BiTaLu$_2$O$_8$ (C2); r²SCAN; volume per atom: 12.3 Å^3/atom
GaNi$_8$ (I4/mmm); GGA-PBEsol; volume per atom: 10.6 Å^3/atom
InCuSnS3 (P21/m); GGA-PBEsol; volume per atom: 19.9 Å^3/atom
Ge$_5$SnS$_5$Te (P3m1), under biaxial strain of -2.4% in the (0001) plane; rVV10; volume per atom: 24.6 Å^3/atom
Ga$_2$In$_3$Sc$_3$N$_8$ (P2/m), under biaxial strain of +1.2% in the (010) plane; r²SCAN+D3(BJ)+SOC; volume per atom: 11.5 Å^3/atom
Al$_2$AgCuCo$_4$ (Cmmm), under biaxial strain of +3% in the (001) plane; HISS (remark: doubtful: the run may have ended in a false, metastable or unconverged electronic or spin state); volume per atom: 13.6 Å^3/atom
MnCo3Ga4 (P4/mmm), +3% uniaxial strain along [001]; optB86b-vdW; volume per atom: 12.1 Å^3/atom
Ir$_5$Ta$_3$ (Amm2), pressure: 12 GPa; GGA-PBEsol; volume per atom: 14.6 Å^3/atom
Cd$_3$SSe$_2$ (P3m1); M06-SX; volume per atom: 27.5 Å^3/atom
VNb2 (Cmmm); r²SCAN; volume per atom: 16.5 Å^3/atom
Cu$_2$ThK$_2$S$_4$ (C2/m), under biaxial strain of +1.5% in the (100) plane; PET-OMat-S (machine-learned potential); volume per atom: 24.0 Å^3/atom
Zn$_2$MgO$_3$ (I4/mmm); LAK; volume per atom: 9.9 Å^3/atom